Calculated properties

With DFT (PBEsol), we obtain for the S_P defect (site 1 of 2) in hexagonal Sc4P3Te (P63/mmc, no. 194) (on 1 of 18 sublattice sites) an average DOS within approximately ±0.4 eV of the Fermi level of 0.287 states/eV per atom.

With r2SCAN meta-GGA, we obtain for orthorhombic TiIrSi (Pnma, no. 62) a lattice constant a of 6.258 Å, a b-axis lattice constant of 3.851 Å and a lattice constant c of 7.199 Å.

With DFT-LDA, we obtain for tetragonal Cs2MgBr4(100) (I4/mmm, no. 139) (5.4 Å thick) a surface energy σ of 0.20 J m⁻².

With EAM (force field), we obtain for tetragonal Fe2Co2Pd (I4/mmm, no. 139) a volume per atom of 12.0 A^3/atom.